{"formula": "tetragonal NaLi4F5", "sg": "No. 139", "xc": "DFT-r2SCAN", "remark": "doubtful: it includes the strain energy of another functional's geometry", "formation energy [eV/atom]": -3.13}
{"formula": "monoclinic Pd8Ge3Si5", "sg": "No. 8", "xc": "DFT-PBEsol", "density of states within about 0.4 eV of the Fermi level [states/eV per atom]": 0.268}
{"formula": "MgZn3Se4", "sg": "Pm", "xc": "DFT-PBEsol", "formation energy [eV/atom]": -0.79}
{"formula": "monoclinic Ni5Te8", "sg": "No. 12", "xc": "DFT-PBE", "density [g/cm³]": 7.678, "mean distance to the nearest neighbour [Å]": 2.605, "lattice constant a [Å]": 10.70, "lattice constant b [Å]": 7.807, "lattice constant c [Å]": 8.652, "β of the conventional cell [°]": 128.1}
{"formula": "tetragonal potassium tetrathiophosphate", "sg": "No. 121", "xc": "DFT-PBE", "formation energy [eV/atom]": -0.91}
{"formula": "rhombohedral GeSi4", "sg": "No. 160", "case": "uniaxial strain ∥ [11-20]: -0.75%", "xc": "DFT-PBEsol", "energy relative to the unstrained cell [meV/atom]": 0.558, "uniaxial stress, positive in tension [GPa]": -1.151}
{"formula": "rhombohedral RuK2Cl3Br3", "sg": "No. 160", "case": "under biaxial strain of +3% in the (0001) plane", "xc": "DFT-PBE", "lattice constant a [Å]": 7.487, "lattice constant c [Å]": 17.28, "density [g/cm³]": 3.120, "mean distance to the nearest neighbour [Å]": 2.664, "shortest distance from K to its first shell of neighbours [Å]": 3.483, "longest distance from K to its first shell of neighbours [Å]": 3.751}
{"formula": "trigonal AlGaAs2", "sg": "No. 156", "case": "at p = 0.5 GPa", "xc": "PBE+D3(BJ)", "computed smallest direct gap [eV]": 1.024}
{"formula": "PtCoSi", "sg": "F-43m", "xc": "DFT-PBEsol", "lattice constant a [Å]": 5.450, "density [g/cm³]": 11.58, "mean distance to the nearest neighbour [Å]": 2.360}
{"formula": "β-lithium phosphate", "case": "under biaxial strain of -1.5% in the (100) plane", "xc": "DFT-PBE", "static dielectric constant": 5.6}
{"formula": "TaInPCl", "case": "sheet, +1.5% biaxial strain in its plane", "xc": "DFT (LDA)", "remark": "doubtful: so small a gap may close between the k-points", "computed band gap [eV]": 0.05}
{"formula": "tetragonal SnPbBa2O6", "sg": "No. 123", "case": "uniaxial strain ∥ [110]: -0.5%", "xc": "DFT-PBEsol", "remark": "doubtful: the average over energy may be far from the value at the Fermi level itself, and can even change the other way", "density of states within about 0.2 eV of the Fermi level [states/eV per atom]": 0.210}
{"formula": "orthorhombic NiPdPtFe", "sg": "No. 25", "case": "under biaxial strain of +1.2% in the (001) plane", "xc": "DFT-PBE", "volume [Å³/atom]": 13.8}
{"formula": "hexagonal Sc2F3Cl3", "sg": "No. 187", "xc": "DFT-PBEsol", "computed band gap [eV]": 2.14}
{"formula": "tetragonal NiCoFe6", "sg": "No. 123", "case": "cell parameters taken from Fe6PtNi", "xc": "WC", "computed band gap [eV]": 0.00}
{"formula": "MnCoSeTe", "case": "sheet", "xc": "revPBE", "remark": "doubtful: it includes the strain energy of another functional's geometry", "formation energy [eV/atom]": -0.24}